Simulation summary

Compound, Symmetry, Theory, Result
CsEuPSe₄, "P2₁/m, no. 11", r2SCAN+rVV10, cesium electric field gradient (V_zz) 6.08 ×10²¹ V/m²; cesium electric field gradient (EFG) asymmetry parameter 0.88; Cs quadrupolar coupling constant C_Q (absolute value) 0.504 MHz; highest zero-field quadrupole resonance frequency of the Cs nuclei 0.099 MHz; europium electric field gradient (V_zz) -7.82 ×10²¹ V/m²; europium electric field gradient (EFG) asymmetry parameter 0.41
YMgGaSn, "Pmmm, no. 47", r2SCAN meta-GGA, yttrium electric field gradient (V_zz) 1.80 ×10²¹ V/m²; yttrium electric field gradient (EFG) asymmetry parameter 0.72; magnesium electric field gradient (V_zz) 0.57 ×10²¹ V/m²; magnesium electric field gradient (EFG) asymmetry parameter 0.52; Mg quadrupolar coupling constant C_Q (absolute value) 2.76 MHz; highest zero-field quadrupole resonance frequency of the Mg nuclei 0.790 MHz
NiPtGa6, C2/m, r2SCAN meta-GGA, nickel electric field gradient (V_zz) 2.30 ×10²¹ V/m²; nickel electric field gradient (EFG) asymmetry parameter 0.71; Ni quadrupolar coupling constant C_Q (absolute value) 9.01 MHz; highest zero-field quadrupole resonance frequency of the Ni nuclei 4.87 MHz
HfZrNbPd, P4mm, r2SCAN meta-GGA, palladium electric field gradient (V_zz) -10.1 ×10²¹ V/m²; palladium electric field gradient (EFG) asymmetry parameter 0.00; Pd quadrupolar coupling constant C_Q (absolute value) 160 MHz; highest zero-field quadrupole resonance frequency of the Pd nuclei 48.1 MHz
CsHgScSe3, Cmcm, r2SCAN+rVV10, cesium electric field gradient (V_zz) 8.01 ×10²¹ V/m²; cesium electric field gradient (EFG) asymmetry parameter 0.20; Cs quadrupolar coupling constant C_Q (absolute value) 0.665 MHz; highest zero-field quadrupole resonance frequency of the Cs nuclei 0.142 MHz; scandium electric field gradient (V_zz) 2.52 ×10²¹ V/m²; scandium electric field gradient (EFG) asymmetry parameter 0.04
W₃Ir₂N, "P4₁32, no. 213", r2SCAN meta-GGA, tungsten electric field gradient (V_zz) -7.39 ×10²¹ V/m²; tungsten electric field gradient (EFG) asymmetry parameter 0.90; nitrogen electric field gradient (V_zz) 1.46 ×10²¹ V/m²; nitrogen electric field gradient (EFG) asymmetry parameter 0.00; N quadrupolar coupling constant C_Q (absolute value) 0.721 MHz; highest zero-field quadrupole resonance frequency of the N nuclei 0.541 MHz
Ba₆Au₃P, "P2₁/c, no. 14", r2SCAN meta-GGA, phosphorus electric field gradient (V_zz) -1.07 ×10²¹ V/m²; phosphorus electric field gradient (EFG) asymmetry parameter 0.14
Ag₃Cd₂PuO₆, "C2/m, no. 12", r2SCAN+U, cadmium electric field gradient (V_zz) 5.46 ×10²¹ V/m²; cadmium electric field gradient (EFG) asymmetry parameter 0.02
MgIr₂Al, "P4/mmm, no. 123", r2SCAN meta-GGA, magnesium electric field gradient (V_zz) 0.28 ×10²¹ V/m²; magnesium electric field gradient (EFG) asymmetry parameter 0.00; Mg quadrupolar coupling constant C_Q (absolute value) 1.36 MHz; highest zero-field quadrupole resonance frequency of the Mg nuclei 0.409 MHz; aluminum electric field gradient (V_zz) -0.45 ×10²¹ V/m²; aluminum electric field gradient (EFG) asymmetry parameter 0.00
FeAl₂, "Fd3̄m, no. 227", r2SCAN meta-GGA, iron electric field gradient (V_zz) -0.18 ×10²¹ V/m²; iron electric field gradient (EFG) asymmetry parameter 0.00
Rb₂HgZn₂Se₄, "C2/m, no. 12", r2SCAN+rVV10, rubidium electric field gradient (V_zz) 2.19 ×10²¹ V/m²; rubidium electric field gradient (EFG) asymmetry parameter 0.62; Rb quadrupolar coupling constant C_Q (absolute value) 7.05 MHz; highest zero-field quadrupole resonance frequency of the Rb nuclei 3.74 MHz; zinc electric field gradient (V_zz) -2.62 ×10²¹ V/m²; zinc electric field gradient (EFG) asymmetry parameter 0.93
PtO₂ (platinic oxide), "Pa3̄, no. 205", r2SCAN meta-GGA, oxygen electric field gradient (V_zz) -21.6 ×10²¹ V/m²; oxygen electric field gradient (EFG) asymmetry parameter 0.00; O quadrupolar coupling constant C_Q (absolute value) 13.4 MHz; highest zero-field quadrupole resonance frequency of the O nuclei 4.01 MHz